{"compound": "Cu", "space_group": "Fm-3m", "system": "ordered alloy with Mn substituting for 1 of 16 Cu atoms, neutral Cu15Mn cell of space group Im-3m, uniaxial tension along [110], other stress components relaxed", "method": "r²SCAN", "volume change (at 1% tensile strain) [%]": 0.3, "volume change (at 2.5% tensile strain) [%]": 0.7, "volume change (at 5% tensile strain) [%]": 1.2, "volume change (at 6.2% tensile strain) [%]": 1.4, "volume change (at 6.9% tensile strain) [%]": 1.4, "volume change (at 7.5% tensile strain) [%]": 1.5}
{"compound": "bilayer of GaSe-type Ga2SeTe (Se-Ga-Ga-Te from the bottom) on ZrSe2 sliding from AbC AbbA to AbC BccB stacking", "system": "stacking notation starts at the bottom, capitals mark anions, common in-plane lattice imposed on the layers", "method": "LDA", "remark": "not checked against measurements; rough, as the gap is nearly or fully closed", "change in the electrostatic potential step (vacuum above minus below) [mV]": -32.2, "switchable 2D polarization (half the magnitude of the change in the vertical dipole per area) [pC/m]": 0.142, "sliding barrier (out of AbC AbbA stacking) [meV per unit cell]": 37.94, "sliding barrier per area (out of AbC AbbA stacking) [meV/Å²]": 3.052, "sliding barrier (out of AbC BccB stacking) [meV per unit cell]": 4.54, "peak interlayer shear stress (out of AbC AbbA stacking) [MPa]": 585}
{"compound": "hydroxylated β-Ga2O3(010) with 5.8 terminal and 5.8 bridging OH/nm²", "system": "reaction O-Sn(NMe2)3* + H2O → O-Sn(NMe2)2(OH)* + HNMe2 (co-reactant's ligand exchange; following O-H* + Sn(NMe2)4 → O-Sn(NMe2)3* + HNMe2; the grafted Sn is bonded to one O and one OH of the surface), A = 1.37 nm² per surface cell", "method": "RPBE//r2SCAN+rVV10", "remark": "not checked against measurements; the reference surface relaxed to a lower form", "adsorption energy before reaction (negative if bound) [eV]": -0.28, "reaction energy (from the separated reactants to the separated products) [eV]": -0.97, "reaction energy (from the separated reactants to the separated products, at the best site found) [eV]": -1.38, "reaction energy (from the separated reactants to the adsorbed products, before desorption) [eV]": 0.29}
{"compound": "aqueous [RuO(C3H2O4)(H2O)3]", "system": "octahedral, triplet, ligand bound by 2 carboxyl O; ligand, in any protonation state: malonate", "method": "B3LYP-D4/C-PCM with no outer waters", "highest harmonic wavenumber [cm-1]": 3813}
{"compound": "rock salt AlN with As on 4.17% of the anion sites", "system": "Al48N46As2 supercell, cell shape and volume relaxed to zero stress", "method": "r2SCAN+rVV10", "remark": "not checked against measurements", "lattice constant a [Å]": 4.101}
{"compound": "BN", "space_group": "F-43m", "system": "Mn on the B site, charge +1, spin 1/2, about D2d symmetry, nucleus: Mn with 4 N at 1.75 Å, part of the defect and with the most spin", "method": "HSE06", "remark": "transition-metal guests' couplings missed their lab check; the orbital term is left out, and may be large", "principal ⁵⁵Mn hyperfine value (smallest in size) [MHz]": -201, "principal ⁵⁵Mn hyperfine value (middle in size) [MHz]": -201, "principal ⁵⁵Mn hyperfine value (largest in size) [MHz]": 241, "core-polarization part of the isotropic ⁵⁵Mn hyperfine coupling [MHz]": -252}
{"compound": "4H-SiC", "system": "Cl on the C site neighboring Mg on the Si site, 4H polytype, charge 0, spin 1/2, on the hexagonal site of C and the quasi-cubic site of Si, about C1 symmetry, nucleus: Si with 4 C at 1.88 to 1.89 Å and 1 Si at 2.61 Å, 2.61 Å from the atom with the most spin", "method": "HSE06", "net spin on the atom (in its Voronoi cell) [electrons]": 0.057, "net s spin on the atom (in its PAW sphere) [electrons]": 0.003, "net p spin on the atom (in its PAW sphere) [electrons]": 0.003, "net d spin on the atom (in its PAW sphere) [electrons]": 0.014}
{"compound": "amorphous InGaZnO4", "system": "reaction Zn-O + NH3 → Zn-NH2 + H-O of one molecule with one Zn-O bond, at one 1.97 Å bond picked as typical, with the attacked Zn bonded to 5 O, and the leaving O to 1 Zn and 3 In at angles of 92°, 115° and 139° to the bond", "method": "transition-state theory on r2SCAN+rVV10", "remark": "not checked against measurements; a learned potential made the glass; other bonds change too; may be several orders of magnitude too high; the search is unsure in glasses with a metal; the attacked bond doesn't fully break; no tunnelling or back reaction", "log10 of the rate per bond in s⁻¹ (in equilibrium with the gas at 1 bar, 25 °C)": -26.0}
{"compound": "MoSi2", "space_group": "I4/mmm", "system": "vacancy-mediated Mg diffusion, replacing silicon, with a silicon-site vacancy as its partner", "method": "optB86b-vdW on r2SCAN geometries", "remark": "the same calculation in r2SCAN missed its lab check; may not be converged with the cell's size", "activation energy of diffusion at a fixed vacancy concentration [eV]": 0.84}
{"compound": "gallium zinc oxide (amorphous, 1 Ga per 1 Zn)", "system": "O atom (bonded to 1 Ga and 3 Zn; 3.30 Å from the defect) at an O vacancy (charge 0; the missing O was bonded to 1 Ga and 2 Zn; nearest metals Ga at 1.5 Å, Zn at 1.8 Å, Zn at 2.1 Å, Ga at 2.8 Å and Ga at 3.3 Å)", "method": "r²SCAN", "remark": "such values missed their lab check; a learned potential made the glass; the sign means little, as η is near 1", "quadrupole coupling C_Q of ¹⁷O [MHz]": -1.93, "field-gradient asymmetry η": 0.94}
{"compound": "CH3CH2OH on MeCp-covered Ru(0001) (MeCp coverage 1.9 nm⁻²)", "system": "in-plane cell area 1.59 nm²", "method": "optB88-vdW//rev-vdW-DF2", "remark": "the same calculation in rev-vdW-DF2 missed its lab check on clean surfaces; the clean surface's cell may differ in width", "change in adsorption energy from the clean surface (positive if weaker) [eV]": 0.06}
{"compound": "RuSi", "space_group": "Pm-3m", "system": "In on the Ru site", "method": "RPBE on r2SCAN geometries", "remark": "not checked against measurements; may not be converged with the cell's size", "solution energy (against bulk In and bulk Ru) [eV]": 5.21}
{"compound": "AlN(0001), with three F for every four top Al atoms", "system": "recoil ejection of AlF from the surface, kick along the outward normal to the group AlF as a whole with ligands that it shared with its neighbours, which has 3 Al-N, 1 Al-F and 1 F-Al bonds to the surface and whose Al lies 1.69 Å below the highest atom, 1.00 nm² cell at 0 K", "method": "HSE06 on r2SCAN geometries", "remark": "not checked against measurements", "frozen-atom removal energy (to take neutral AlF far away with every atom frozen) [eV]": 11.74}
{"compound": "zinc-blende GaAs", "space_group": "F-43m", "system": "B on Ga's site next to Cu on Ga's site, charge -1, Cs symmetry, local vibrational mode: the 3rd highest of 3", "method": "r²SCAN", "remark": "a nearby empty level may soften the modes too much", "harmonic wavenumber [cm-1]": 473, "harmonic wavenumber (64-site cell, one k-point) [cm-1]": 463, "harmonic wavenumber (¹⁰B in place of ¹¹B at the defect's B) [cm-1]": 495}
{"compound": "amorphous multicomponent oxide with In, Ga and Zn cations in a mole ratio of 4:1:1", "system": "Ga atom (neighbours O at 1.83, 1.89 and 1.91 Å; H at 1.60 Å; nearest metal Zn at 2.84 Å; 1.6 Å from the defect) at interstitial H (charge -1; as H on metal; nearest metals Ga at 1.6 Å, Zn at 1.8 Å, In at 2.5 Å, Zn at 2.7 Å and Ga at 3.1 Å)", "method": "r²SCAN", "remark": "such values missed their lab check; a learned potential made the glass; usually not the lowest form at this charge; includes a lasting rearrangement of the glass", "quadrupole coupling C_Q of ⁷¹Ga [MHz]": 31.2, "field-gradient asymmetry η": 0.17}
{"compound": "C_O with added F near the a-SiO2/a-InGaZnO4 interface", "system": "in the amorphous InGaZnO4, 4.0 Å away from interface 1", "method": "HSE06", "remark": "one site in one model; includes a wider rearrangement of the stack; an unsure charge correction; not checked against measurements", "binding energy (positive if bound) relative to a free F atom (charge +5 before and after) [eV]": 6.49, "binding energy (positive if bound) relative to a free F atom (Fermi level at the VBM of amorphous InGaZnO4) [eV]": 1.74, "binding energy (positive if bound) relative to a free F atom (Fermi level at mid-gap of amorphous InGaZnO4) [eV]": 3.06, "binding energy (positive if bound) relative to a free F atom (Fermi level at the CBM of amorphous InGaZnO4) [eV]": 4.34}
{"compound": "uncovered hexagonal La2O3(0001)", "system": "band of the C-H stretch of CH3 bonded to N (the 3rd highest in wavenumber of 3 such; one mode per cell) at the reacting site after the step SiMe3(NMe2) → SiMe3* + NMe2*, in-plane cell area of 1.2 nm²", "method": "PBEsol", "remark": "not checked against measurements; the product may have lower forms; rough, from few k-points", "infrared intensity (per cell, summed over both in-plane directions) [km/mol]": 290}
{"compound": "mono-F-terminated Si(100)-(2×1) (one F bonded to each dimer atom)", "system": "etch step F(g) → F (on the site's own Sn), with the surface's Si-Si parted, and Si-F formed, and Sn-F parted (the first reaction of F• near the Sn-Si back bond of (*Si)SnF3; once the site has reacted with 2 F2; Sn in place of the reacting Si atom), surface area of 1.18 nm² per cell", "method": "HSE06-D3(BJ)//r2SCAN+rVV10", "remark": "not checked against measurements", "reaction energy (from the separated reactants to the product) [eV]": -3.39}
{"compound": "heavily Hf-doped GaN (P6₃mc) at a doping level of 6.1×10²⁰ cm⁻³ (1.39% of Ga replaced)", "system": "neutral dopants in a periodic supercell, undoped r2SCAN lattice parameters, without SOC", "method": "TASK on r2SCAN geometries", "remark": "the same calculation in HSE06 missed its lab check", "Fermi level above the valence band edge [eV]": 3.938, "rise of the absorption edge [eV]": 1.083, "optical effective mass of the electrons [m_e]": 0.366, "unscreened plasma energy [eV]": 1.52}
{"compound": "O dangling bond backed by one Hf near the amorphous HfO2/monolayer WSe2 interface", "system": "1.2 Å into the amorphous HfO2 from interface 1, total charge 0, reaction: O-H → bare O + H on a nearby anion", "method": "HISS", "remark": "one path at one site in one model; not checked against measurements", "forward barrier [eV]": 1.83}
{"compound": "HF-induced Ti–O bond scission in Ti(OSiH3)2(OH)-OSiH3 (a cluster representing titanium silicate) in water", "system": "3 additional explicit waters, etchant concentration 1 mol/L, via initial coordination of the entering group to the metal", "method": "r2SCAN-D4/SMD//B3LYP-D4", "remark": "this method missed its lab check; the metal has fewer neighbors than in many solids, so may react far more easily than its film; the metal may hold too few waters; ωB97M-V's barriers on metals are below measured ones; forms with a further bridge, which can be much lower, were left out", "Gibbs energy barrier at 25 °C (largest rise from the reactants or any minimum reached first) [kJ/mol]": 45.9, "log10 of the Eyring rate per bond in s⁻¹ (25 °C, 1 mol/L of etchant)": 4.7}
{"compound": "gas-phase protolysis Ti(CH3)2Cp2 + HCOOH → Ti(HCOO)(CH3)Cp2 + CH4", "method": "transition-state theory with Eckart tunneling on PBE0-D3(BJ)//ωB97X-D3(BJ)", "remark": "the same calculation in ωB97M-V missed its lab check on rates", "log10 of the rate constant in cm³ molecule⁻¹ s⁻¹ (100 °C, high-pressure limit)": -18.6, "log10 of the rate constant in cm³ molecule⁻¹ s⁻¹ (200 °C, high-pressure limit)": -17.9, "log10 of the rate constant in cm³ molecule⁻¹ s⁻¹ (300 °C, high-pressure limit)": -17.4, "log10 of the rate constant in cm³ molecule⁻¹ s⁻¹ (400 °C, high-pressure limit)": -17.1}
{"compound": "bare β-Si3N4(10-10)", "system": "etch step COF2(g) → COF (on 1 N) + F (on 1 Si) (COF2 breaking its C-F bond), 1.32 nm² cell", "method": "r2SCAN+rVV10", "remark": "charges from the smooth valence density", "Bader charge of the reacting N atom at the transition state [e]": -2.27, "Bader charge of the reacting Si atom at the transition state [e]": 3.11, "Bader charge of the reacting C atom at the transition state [e]": 2.31, "Bader charge of the reacting F atom at the transition state [e]": -0.68}
{"compound": "the reaction SiI3* → SiI2* + I* on Co/Si-terminated CoSi(100) precovered with 7.7 O per nm²", "system": "1.17 nm² cell", "method": "harmonic transition-state theory on optB88-vdW//rev-vdW-DF2", "remark": "the same calculation in rev-vdW-DF2 missed its lab check on clean surfaces' barriers; the surface itself rearranges; the layer rearranges into a lower form than its reference; the layer has a lower arrangement that the search missed; the saddle has no imaginary mode on a rigid slab; counts from the reactant's rearranged layer", "log10 of the forward rate constant in s⁻¹ (200 °C)": 7.8, "log10 of the forward rate constant in s⁻¹ (300 °C)": 8.6, "log10 of the forward rate constant in s⁻¹ (400 °C)": 9.2}